formula  system  functional  remark  result
α-cristobalite SiO₂(101) surface with 4.9 single silanol groups/nm²  reaction O-AlMeCl* + H2O → O-AlMe(OH)* + HCl (co-reactant's ligand exchange; following O-H* + AlMe2Cl → O-AlMeCl* + CH4; the grafted Al is bonded to one O and one OH of the surface), in-plane supercell area of 1.63 nm²  HSE06-D3(BJ)//r2SCAN+rVV10 with a ωB97M-V cluster correction  r2SCAN+rVV10 missed its lab check on barriers; a higher saddle may lie on the way  energy barrier relative to the adsorbed reactants 1.36 eV; TS energy relative to isolated reactants 0.26 eV; barrier of the reverse reaction (largest minimum-to-saddle energy rise) 0.39 eV
bare Pt(111)  reaction NH2* → NH* + H* (ligand's decomposition on a metal; following NH3 → NH2* + H), 1.07 nm² cell  r2SCAN+rVV10  not checked against measurements; its electronic state is in doubt  energy barrier 1.19 eV; activation energy of the reverse reaction 1.06 eV
Ge(111), with one H on each top Ge atom  etch step (*Ge)GeH(OH)2 + HCl(g) → *GeH + GeHCl(OH)2(g) (HCl breaking the last Ge-Ge back bond), 1.25 nm² cell  HSE06-D3(BJ)//r2SCAN+rVV10 with a ωB97M-V cluster correction  r2SCAN+rVV10 missed its lab check on barriers  activation barrier relative to the adsorbed reactants 1.68 eV; TS energy relative to isolated reactants 1.36 eV; backward activation energy Ea,b (adsorbed products as reference) 1.74 eV
GaAs(110) clean surface  reaction AsH3(g) → AsH2* + H* (dissociative adsorption; AsH2 goes to the Ga atom and H to the Sb atom) at two bonded surface atoms (bare Ga and bare Sb), A = 1.35 nm² per surface cell  r2SCAN+rVV10  this method missed its lab check on barriers  activation barrier relative to the adsorbed state 1.13 eV; ETS relative to separated reactants 0.46 eV; activation energy of the reverse reaction 0.56 eV